unsupported ultrathin film of alpha-phase Al2O3 (corundum, R-3c) consisting of 6 cation layers parallel to (11-20), Miller indices referred to a 4.8 × 4.8 × 13.0 Å cell, 2 NH3 adsorbed per 36 Å² surface cell on each side
functional: r²SCAN+rVV10
remark: not checked against measurements
⟨M–O⟩ bond length of 4-coordinated surface O atoms: 1.95 angstrom
mean net Bader charge of surface O coordinated to 4 metal atoms: -1.68 e

fluorosilicate glass (SiOF) with 7% F (modelled as Si36F8O68), reaction Si-O + HF → Si-F + H-O of one molecule with one Si-O bond, at one 1.62 Å bond picked as typical, with the attacked Si bonded to 4 O, and the leaving O to 2 Si at an angle of 142° to the bond
functional: r²SCAN+rVV10
remark: the glass is a bond-switching model
zero-point shift in the energy of the molecular precursor state at the bond (free gas and empty glass as reference): 0.06 eV
ΔZPE‡ relative to the separated gas molecule and glass host: -0.01 eV
ΔZPE of reaction (vs. free molecule + bare glass): 0.10 eV

dissociative electron attachment to gas-phase PdOBr yielding O⁻ and PdBr
functional: B2GP-PLYP-D3(BJ)//ωB97X-D3(BJ)
remark: not checked against measurements
reaction threshold energy from thermochemistry at 0 K: 0.92 eV

Al3O3N in the amorphous state, one H2 molecule
functional: r²SCAN+rVV10
remark: not checked against measurements; a learned potential made the glass; for the intact gas, which may also react with the glass
solution energy E_sol at the lowest-energy site (gas-phase reference, negative = bound, median over 5 simulation cells): 0.35 eV
solution energy E_sol including ZPE at the lowest-energy site (vs. the free gas, negative = bound, median of 5 cells): 0.51 eV

reduced-density amorphous InGaZnO4 (ρ = 4.75 g cm⁻³), O atom (neighbours Ga at 1.83 Å (which has 4 O), Zn at 2.03 Å (4 O), In at 2.17 Å (5 O)), quenched sample no. 7, free of defects
functional: LAK ΔSCF on r²SCAN geometries
remark: not checked against measurements; a learned potential made the glass
ΔBE(O 1s) relative to the O mean in the defect-free film: 0.07 eV

third transition state for Si–N bond cleavage by aqueous OH⁻ in the silicon nitride cluster model Si(OH)3-NH2, 4 further explicit waters, etchant at 1 mol/L, associative path; at this point: H transfer
functional: B3LYP-D4/C-PCM
r(Si–N_leaving): 2.028 angstrom
imaginary-mode frequency νi (magnitude): 552 cm^-1

α-silicon nitride, Zn in an interstitial position
functional: HSE06
shortest Zn–N bond length, q = +1: 2.15 angstrom
shortest Zn–N bond length, q = 0: 2.42 angstrom

gas-phase reaction RuO4 + Si(NH2)3 → RuO3 + Si(O)(NH2)3, second reactant: a molecular model of a K centre, which is a threefold Si with an unpaired electron; surface modeled: silicon nitride
functional: CCSD(T)//ωB97X-D3(BJ)
remark: not checked against measurements; the pair has a much lower bound form, so the molecule may stay on the site instead
ΔrH(298 K): -124.9 kJ mol⁻¹

perovskite SrTiO3, (001) film clamped to the lattice of BaSnO3, space group Ima2
functional: DD-PBE0 on r²SCAN+rVV10 geometries
remark: not checked against measurements
calculated band gap: 4.59 eV

pristine Mo(110), reaction Ru(EtCp)(NC4H4) → C11H12NRu* + H* (by C-H scission; Ru(EtCp)(NC4H4) = (ethylcyclopentadienyl)(pyrrolyl)ruthenium), surface cell area 1.12 nm², p = 10 Pa
functional: transition-state theory on r²SCAN+rVV10
remark: this method missed its lab check on sticking probabilities; the adsorbed molecule has a nearly broken bond; with estimated vibrations
Arrhenius activation energy of the reaction from the adsorbed state at 250 °C: 0.42 eV
log10 of the forward prefactor in s⁻¹ at 250 °C, with the adsorbed state as the initial state: 12.5
log k (base 10, k in s⁻¹) for the surface reaction from the adsorbed state at 250 °C: 8.4

CrB-type SrSi [Cmcm], r2SCAN structure, axes c < a < b
functional: r²SCAN
ρ₀λ product along a (constant mean free path approximation): 50.0 ×10⁻¹⁶ Ω m²
product of bulk resistivity and electron mean free path for current along b, with constant mean free path: 90.4 ×10⁻¹⁶ Ω m²
(ρ₀λ)_c, constant mean free path: 27.7 ×10⁻¹⁶ Ω m²
ratio λ/⟨σ⟩ of mean free path to direction-averaged conductivity (constant λ): 44.7 ×10⁻¹⁶ Ω m²

formation of SiH2CH3 and H2O from SiH3CH3 and OH via gas-phase abstraction
functional: r²SCAN-D4//ωB97X-D3(BJ)
ΔrH(298 K): -107.9 kJ mol⁻¹

densified glassy SiO2, one Kr atom, at one cell's limiting aperture, a ring window of 7 Si and 7 O atoms, centered 1.91 Å from the closest atom of the undeformed glass, nearest contact Kr–O 2.63 Å
functional: r²SCAN on r²SCAN+rVV10 geometries
remark: not checked against measurements; the glass is a bond-switching model
activation energy for permeation, from the gas phase to the top of the easiest path through the glass: 3.44 eV
migration energy Em (deepest site to the peak of the lowest-barrier path across the glass): 2.88 eV

amorphous 1:1:2 indium-gallium-zinc oxide, O atom (bonded to 1 In and 2 Ga at 1.84 to 2.15 Å), quenched sample no. 6, free of defects
functional: HSE06 on r²SCAN geometries
remark: such values missed their lab check; a learned potential made the glass
C_Q(¹⁷O): -4.24 MHz

amorphous ternary oxide containing indium and zinc in a mole ratio of 1 to 1, Zn atom (bonded to 4 O; 3.48 Å from the defect) at an O vacancy holding one H (charge -1; as H on metal; the missing O was bonded to 2 In and 1 Zn; nearest metals In at 1.6 Å, In at 1.8 Å, Zn at 2.3 Å, In at 3.2 Å and In at 3.3 Å)
functional: HSE06 on r²SCAN geometries
remark: such values missed their lab check; a learned potential made the glass; the structure isn't a minimum in HSE06; it may ionize in a larger cell; metals trap two of the electrons, and in HSE06 such forms are almost never as stable as charge +1
C_Q (e²qQ/h) of ⁶⁷Zn: -24.1 MHz

Al at the Σ17 (410)[001] symmetric tilt grain boundary in fcc Cu, substitutional at Cu site, 1.26 solute atoms/nm²
functional: LAK + Landauer transport
remark: the same calculation in r2SCAN missed its lab check on pure metals' clean boundaries; may not be converged
excess specific resistance relative to the clean boundary: -0.002 fΩ m²
ASR (area-specific resistance): 0.131 fΩ m²
mean probability of electron backscattering at the interface: 13.0 %
Landauer–Büttiker conductance per unit area: 0.9858 ×10¹⁵ S/m²

HZO [Pc, monoclinic], Si-N pair (Si(Hf)–N(O)), ordered alloy, lowest-energy configuration for each charge state
functional: DD-r²SCAN
remark: not checked against measurements
Ω_rel for q = +3 with EF at the valence-band maximum: -2.1 Å³
trace of the relaxation volume tensor for q = +3, EF at the CBM: 4.4 Å³
dE_f/dε_∥ ((001) biaxial strain, tension positive, charge state +3, EF = E_VBM): -43 meV/%
dE^f/dε under [100] uniaxial tension, charge state +3, EF = EV: -23 meV/%

two-layer PtSe2 with antiparallel alignment and atomic planes ordered AbC AcB from bottom to top, at 8 GPa vertical pressure, sites listed from the bottom up, capitals for anions
functional: r²SCAN+rVV10
remark: not checked against measurements
van der Waals gap (distance between facing atomic planes): 2.398 angstrom
ΔV (top vacuum − bottom vacuum): 155.7 mV
in-plane rigid-layer mode frequency: 29.9 cm^-1
interlayer breathing mode of rigid layers: 54.2 cm^-1
atom-averaged electrostatic potential of the upper layer minus that of the lower layer: 137.1 mV
transferred electron density Δn (bottom layer → top layer): -8.12 ×10¹² cm⁻²

MnP-type nickel monosilicide [Pnma, orthorhombic], In on the Ni site
functional: PBEsol
remark: not checked against measurements
trace of the relaxation volume tensor: 14.5 Å³
strain derivative of the formation energy under tensile biaxial strain in the (001) plane: -234 meV/%
strain coefficient of the formation energy for uniaxial stress along [100], tension positive: -44 meV/%

TaPt2 [Cmcm, orthorhombic], r2SCAN-relaxed structure, c < b < a
functional: r²SCAN+SOC + Boltzmann transport with a constant mean free path
remark: not checked against measurements
three-axis average of the transverse orbital MR at a field-mean free path product of 100 T nm: 0.95 %
three-axis average of the transverse orbital MR at a field-mean free path product of 1000 T nm: 30 %
orbital contribution to the longitudinal magnetoresistance at Bλ = 100 T nm, averaged over x, y and z: 0.27 %
orbital contribution to the longitudinal magnetoresistance at Bλ = 1000 T nm, averaged over x, y and z: 7.2 %

amorphous In-Ga-Zn oxide (In:Ga:Zn = 4:1:1), In atom (bonded to 5 O; to 6 O without the defect; 2.54 Å from the defect) at an O vacancy (charge +2; the missing O was bonded to 4 In; nearest metals In at 2.3 Å, In at 2.3 Å, In at 2.5 Å, In at 2.6 Å and Ga at 3.7 Å)
functional: r²SCAN
remark: not checked against measurements; a learned potential made the glass; without the cell's charged background, about 0.2 eV higher per unit of positive charge; with the core hole its sign may differ
In 1s XPS binding energy shift (initial-state approximation) referenced to the mean of all In sites in the defect-free film: 0.33 eV
change in the atom's initial-state In 1s binding energy on introducing the defect: 0.53 eV

4H-silicon carbide [P63mc, hexagonal], Rh in an interstitial position, spin-polarized, total moment 1 μB at charge state 0 and 0 μB at charge state -1
functional: DD-r²SCAN
remark: other motions may carry the capture; the carrier changes its orbital on the way; such barriers missed their lab check, and real ones can be far lower
non-radiative electron-capture barrier by Marcus theory, starting from charge state 0: 0.33 eV

NO on clean W(110), coverage 0.88 per nm², reacted: split into N (on W) and O (on W), 1 N-O bond opened
functional: RPBE
remark: the same calculation in r2SCAN+rVV10 missed its lab check; other products may be lower
adsorption energy of the reacted state relative to the gas-phase molecule (negative if exothermic): -6.44 eV

the gas-phase dissociation Si(allyl)(OMe)3 → Si(OMe)3 + allyl
functional: r²SCAN-D4//ωB97X-D3(BJ)
remark: not checked against measurements
ΔE_diss(0 K): 3.03 eV